First-principles data

We ran EV93 on tetragonal ordered Zr0.5Ti0.5O2(100) surface (P-42_1m, No. 113) (slab thickness = 9.4 Å) and found that its VBM depth below vacuum is 6.97 eV.

When a (010)-oriented slab of Ga3Al2NP4 (≈8-Å-thick layer with the outermost P substituted by As, indices in the ordered crystal's lattice basis) is calculated with DFT-HSE06, the VBM depth below vacuum is 5.91 eV.

We ran HSEsol+SOC on the (110) surface of SrReO3 (C2/m) (15.6 Å film) and found that its VBM depth below vacuum is 4.06 eV.

We ran HSEsol on the (010) surface of Cu2CdSiSe3Te (Cm) (4.1 Å film) and found that its VBM depth below vacuum is 6.01 eV.

We ran HISS+SOC on tetragonal KHBr2(100) surface (I4/mcm, No. 140) (slab thickness = 10.9 Å) and found that its VBM depth below vacuum is 7.65 eV.

When the (100) surface of KCeSe4 (P4/nbm) (12.5 Å film) is calculated with DFT-HSE06, the VBM depth below vacuum is 5.20 eV.

When tetragonal CsBr2(110) surface (I4/mmm, No. 139) (slab thickness = 10.3 Å) is calculated with WC, the VBM depth below vacuum is 5.38 eV.

When monoclinic FeBi2F8(110) surface (C2/m, No. 12) (slab thickness = 11.5 Å) is calculated with DFT-HSE06, the VBM depth below vacuum is 5.83 eV.

When a neutral oxygen vacancy (VO) (6-fold site) in a sheet of H2Cd2O3 (supercell of 28 atoms) is calculated with DFT-HSE06, the VBM depth below vacuum is 2.28 eV.

When the (010) surface of Ge9C (Cm) (7.7 Å film) is calculated with DFT-r2SCAN, the VBM depth below vacuum is 4.79 eV.

We ran DFT-r2SCAN on orthorhombic CsK2Cl3(010) surface (Immm, No. 71) (slab thickness = 6.6 Å) and found that its VBM depth below vacuum is 6.23 eV.

When trigonal PbGeTeO6(11-20) surface (P312, No. 149) (slab thickness = 7.7 Å) is calculated with HISS+SOC, the VBM depth below vacuum is 8.57 eV.

When orthorhombic Cd2HgTe3(010) surface (Imm2, No. 44) (slab thickness = 6.9 Å) is calculated with DFT-PBEsol, the VBM depth below vacuum is 5.02 eV.

When cubic Cs2ThI6(111) surface (Fm-3m, No. 225) (slab thickness = 20.6 Å) is calculated with DFT-r2SCAN, the VBM depth below vacuum is 6.15 eV.

We ran DFT (LDA) on the (11-20) surface of NaLiBe2As2 (P-3m1) (9.5 Å film) and found that its VBM depth below vacuum is 4.66 eV.

We ran vdW-DF-C09 on tetragonal RbLiSe(100) surface (P4/nmm, No. 129) (slab thickness = 16.0 Å) and found that its VBM depth below vacuum is 3.78 eV.

When hexagonal TiSiO4(10-10) surface (P6_3mc, No. 186) (slab thickness = 4.8 Å) is calculated with DFT (LDA), the VBM depth below vacuum is 6.66 eV.

When orthorhombic Ag2GeSSe2(010) surface (Cmc2_1, No. 36) (slab thickness = 10.7 Å) is calculated with mTASK, the VBM depth below vacuum is 5.42 eV.

When monoclinic RbSnCl3(100) surface (P2_1/m, No. 11) (slab thickness = 10.9 Å) is calculated with rSCAN, the VBM depth below vacuum is 6.24 eV.

When the (001) surface of BaTeSe2 (C2/c) (14.4 Å film) is calculated with rVV10, the VBM depth below vacuum is 4.90 eV.

We ran EV93 on orthorhombic ordered Mg0.5Cd0.5S(010) surface (Pna2_1, No. 33) (slab thickness = 12.2 Å) and found that its VBM depth below vacuum is 6.09 eV.

We ran rev-vdW-DF2 on a two-dimensional structure of monoclinic Sn3S4Se2 (C2/m, No. 12) (2L) and found that its VBM depth below vacuum is 6.29 eV.

We ran r2SCAN+rVV10 on a two-dimensional structure of monoclinic Pb2ZnO2Cl2 (C2/m, No. 12) (2L) and found that its VBM depth below vacuum is 5.87 eV.

We ran DFT-HSE06 on cubic Cs2RbGaF6(110) surface (Fm-3m, No. 225) (slab thickness = 12.9 Å) and found that its VBM depth below vacuum is 8.35 eV.